Computed values

| Compound | Space group | Case | Functional | Remark | Result |
|---|---|---|---|---|---|
| Ta | Im-3m | randomly placed Sn atoms on Ta sites, 3.0 per 100 lattice sites, atoms at rest, averaged over directions | LDA + Kubo-Greenwood on PBEsol geometries | - | residual resistivity ρ0 19.7 μΩ·cm; ρ_res/c (c = defect concentration) 6.6 μΩ cm per % of sites |
| Mo | Im3̄m | Br randomly substituted for Mo, 3.0 defects per 100 lattice sites, static lattice, directionally averaged | r2SCAN + Kubo-Greenwood on PBEsol geometries | - | residual resistivity ρ0 29.5 μΩ·cm; ρ_res/c (c = defect concentration) 9.8 μΩ cm per % of sites |
| Ni₂Si (amorphous) | - | rapidly quenched liquid, ferromagnetic starting configuration, no atomic motion, two spin channels as parallel conductors | r2SCAN + Kubo-Greenwood on PBEsol geometries | the same calculation in PBEsol missed its lab check on glasses; this functional tends to overestimate metals' moments; a learned potential made the glass | residual resistivity 125 μΩ·cm |
| intermetallic NiAl | Pm3̄m | Ge randomly substituted for Al, 25.0 defects per 100 lattice sites, i.e. 50% of the Al sublattice, static lattice, directionally averaged | r2SCAN + Kubo-Greenwood on PBEsol geometries | - | residual resistivity ρ0 16.3 μΩ·cm; ρ_res/c (c = defect concentration) 0.65 μΩ cm per % of sites |